* zinc-blende ZnTe, Zn-site In, charge +1, no free-carrier scattering, 1e20 defects/cm³: PBEsol (partly with r2SCAN force constants) + T-matrix and Boltzmann transport (remark: the same calculation in r2SCAN missed its lab check on dopants that give free carriers; the defect's scattering is probably a little low; the change in the bonds probably reaches beyond the atoms calculated) decrease in the lattice contribution to the thermal conductivity at room temperature 16 %, Δ(1/κ) at room temperature 8.9 m K/kW
* bixbyite In₂O₃ in Ia3̄, O-site N, charge -1, no free-carrier scattering, 1e20 defects/cm³: r2SCAN + T-matrix and Boltzmann transport (remark: this method missed its lab check on dopants that give free carriers; the defect's scattering is probably a little low) decrease in the lattice contribution to the thermal conductivity at room temperature 1.7 %, Δ(1/κ) at room temperature 1.3 m K/kW
* 4H-SiC in P6₃mc, C-site W, 4H polytype, hexagonal (h) C site, charge +3, 1 unpaired electron, W relaxed off the site, like an interstitial beside a vacancy, no free-carrier scattering, 1e20 defects/cm³, averaged over directions: HSE06 (partly with r2SCAN force constants) + T-matrix and Boltzmann transport (remark: the same calculation in r2SCAN missed its lab check on dopants that give free carriers; the defect's scattering is probably a little low; leaves out scattering by the defect's spin or reorientation; from a small supercell, whose images affect the defect strongly) decrease in the lattice contribution to the thermal conductivity at room temperature 81 %, Δ(1/κ) at room temperature 9.2 m K/kW
* alpha-Al₂O₃ in R3̄c, Ni in an interstitial position, neutral, 1e20 defects/cm³, averaged over directions: HSE06 (partly with r2SCAN force constants) + T-matrix and Boltzmann transport (remark: the same calculation in r2SCAN missed its lab check) decrease in the lattice contribution to the thermal conductivity at room temperature 35 %, Δ(1/κ) at room temperature 14 m K/kW
* cubic BN, Ti in an interstitial position, neutral, 1e20 defects/cm³: PBEsol (partly with r2SCAN force constants) + T-matrix and Boltzmann transport (remark: the same calculation in r2SCAN missed its lab check; from a small supercell, whose images affect the defect strongly) decrease in the lattice contribution to the thermal conductivity at room temperature 67 %, Δ(1/κ) at room temperature 2.4 m K/kW
* zinc-blende AlP in F-43m, interstitial H, charge -1, no free-carrier scattering, 1e20 defects/cm³: r2SCAN + T-matrix and Boltzmann transport (remark: this method missed its lab check on dopants that give free carriers; the defect's scattering is probably a little low) decrease in the lattice contribution to the thermal conductivity at room temperature 54 %, Δ(1/κ) at room temperature 11 m K/kW
* monoclinic HfO₂, F in an interstitial position, charge -1, no free-carrier scattering, 1e20 defects/cm³, averaged over directions: r2SCAN + T-matrix and Boltzmann transport (remark: this method missed its lab check on dopants that give free carriers; the defect's scattering is probably a little low; the host's anharmonic force constants fit less well than usual) decrease in the lattice contribution to the thermal conductivity at room temperature 20 %, Δ(1/κ) at room temperature 19 m K/kW
* diamond cubic Si in Fd3̄m, Pd in an interstitial position, neutral, 1e20 defects/cm³: PBEsol (partly with r2SCAN force constants) + T-matrix and Boltzmann transport (remark: the same calculation in r2SCAN missed its lab check; rough, as an atom is too loosely held to be harmonic) decrease in the lattice contribution to the thermal conductivity at room temperature 61 %, Δ(1/κ) at room temperature 12 m K/kW
* rutile SnO₂, O-site As, charge +3, As relaxed off the site, like an interstitial beside a vacancy, no free-carrier scattering, 1e20 defects/cm³, averaged over directions: HSE06 (partly with r2SCAN force constants) + T-matrix and Boltzmann transport (remark: the same calculation in r2SCAN missed its lab check on dopants that give free carriers; the defect's scattering is probably a little low) decrease in the lattice contribution to the thermal conductivity at room temperature 54 %, Δ(1/κ) at room temperature 24 m K/kW
* B3 AlSb, O in an interstitial position, neutral, 1e20 defects/cm³: PBEsol (partly with r2SCAN force constants) + T-matrix and Boltzmann transport (remark: the same calculation in r2SCAN missed its lab check; from a small supercell, whose images affect the defect strongly; rough, as an atom is too loosely held to be harmonic) decrease in the lattice contribution to the thermal conductivity at room temperature 45 %, Δ(1/κ) at room temperature 20 m K/kW
* β-Si₃N₄, Si-site B, neutral, 1 unpaired electron, 1e20 defects/cm³, averaged over directions: r2SCAN + T-matrix and Boltzmann transport (remark: this method missed its lab check; leaves out scattering by the defect's spin or reorientation; this method makes the pure crystal's conductivity far too high; a defect's relative effect may be much too large) decrease in the lattice contribution to the thermal conductivity at room temperature 27 %
* alpha-Ga₂O₃ in R3̄c, Ni in an interstitial position, charge +2, 2 unpaired electrons, no free-carrier scattering, 1e20 defects/cm³, averaged over directions: HSE06 (partly with r2SCAN force constants) + T-matrix and Boltzmann transport (remark: the same calculation in r2SCAN missed its lab check on dopants that give free carriers; the defect's scattering is probably a little low; leaves out scattering by the defect's spin or reorientation) decrease in the lattice contribution to the thermal conductivity at room temperature 18 %, Δ(1/κ) at room temperature 15 m K/kW
* zinc-blende InAs in F4̄3m, As-site H, neutral, H relaxed off the site, like an interstitial beside a vacancy, 1e20 defects/cm³: HSE06 (partly with r2SCAN force constants) + T-matrix and Boltzmann transport (remark: the same calculation in r2SCAN missed its lab check; from a small supercell, whose images affect the defect strongly) decrease in the lattice contribution to the thermal conductivity at room temperature 61 %, Δ(1/κ) at room temperature 58 m K/kW